HSE06 (partly with r²SCAN force constants) + T-matrix and Boltzmann transport run on zinc-blende gallium arsenide, W at an interstitial site (W_i), uncharged (remark: the same calculation in r2SCAN missed its lab check; from a small supercell, whose images affect the defect strongly) finished: lattice thermal conductivity at 300 K (1e17 defects/cm³) = 46.0 W/(m K), lattice thermal conductivity at 300 K (1e18 defects/cm³) = 44.8 W/(m K), lattice thermal conductivity at 300 K (1e19 defects/cm³) = 36.9 W/(m K), lattice thermal conductivity at 300 K (1e20 defects/cm³) = 18.9 W/(m K), lattice thermal conductivity at 300 K (1e21 defects/cm³) = 6.93 W/(m K)